At the GGA-PBE level, Ca₂SnTeO₆ (C2/m, No. 12) (biaxially strained by +1.5% in the (001) plane) (remark: doubtful) shows a hole mass (harmonic mean over directions) of 1.092 m_e.
At the GGA-PBEsol level, rhombohedral rubidium germanium iodide (ε_biax = +3% in the (101̄0) plane, all other strains zero) (remark: doubtful: the k-mesh, or the interpolation on it, may be too coarse) shows a hole mass (harmonic mean over directions) of 0.092 m_e and an energy relative to the unstrained cell of 6.221 meV/atom.
According to optB88-vdW, Al4PAs3 (R3m) has a hole mass (harmonic mean over directions) of 0.274 m_e.
According to GGA-PBE, TiWO5 (I4mm) (at 8 GPa) (remark: doubtful) has a hole mass (harmonic mean over directions) of 1.488 m_e.
At the GGA-PBEsol level, Sc₂InAlN₄ (P3m1, No. 156) shows a hole mass (harmonic mean over directions) of 0.598 m_e.
At the LDA level, KH₂PO₃S (Cm, No. 8) (biaxially strained by -0.5% in the (010) plane) shows a hole mass (harmonic mean over directions) of 6.922 m_e.
At the GGA-PBE level, tin nitride (I4̄3d, No. 220) (remark: doubtful: the gap is so narrow that the bands may be inverted) shows a hole mass (harmonic mean over directions) of 1.925 m_e.
According to optB88-vdW, a 2D slab of HfZrSiGeTe₈ (+1% uniaxial strain along the shortest lattice vector) has a hole mass (harmonic mean over directions) of 0.229 m_e.
At the r²SCAN level, tin dioxide (P4₂/nmc, No. 137) (remark: doubtful: two programs disagree under PBEsol) shows a hole mass (harmonic mean over directions) of 1.079 m_e.
According to GGA-PBEsol, CuPt-ordered Ga2PAs (R3m) has a hole mass (harmonic mean over directions) of 0.115 m_e.
According to r²SCAN, manganese(II) oxide (R3̄m, No. 166) (biaxially strained by -0.5% in the (0001) plane) has a hole mass (harmonic mean over directions) of 0.829 m_e and a largest spin moment on one atom of 4.423 μB. When unstrained MnO (NaCl type, rhombohedrally distorted, R-3m) is measured, the ordered moment is 4.7 μB (for Mn).
According to GGA-PBE, cubic perovskite calcium titanate (at 6 GPa) (remark: doubtful) has a hole mass (harmonic mean over directions) of 1.144 m_e.
According to LDA, Li₂SrGeS₄ (I4̄2m, No. 121) has a hole mass (harmonic mean over directions) of 0.722 m_e.
At the GGA-PBE level, Ba₂ZrTiO₆ (Fm3̄m, No. 225) (+1.5% [110] uniaxial strain) shows a hole mass (harmonic mean over directions) of 1.218 m_e, an energy relative to the unstrained cell of 2.431 meV/atom and a uniaxial stress, positive in tension of 3.671 GPa.
According to GGA-PBEsol, ZrHfSiO₆ (P2, No. 3) (+1.5% [010] uniaxial strain) (remark: doubtful) has a hole mass (harmonic mean over directions) of 2.401 m_e.
According to optB88-vdW, CuGaSiO₄ (I2₁2₁2₁, No. 24) (at 3 GPa) (remark: doubtful) has a hole mass (harmonic mean over directions) of 7.369 m_e.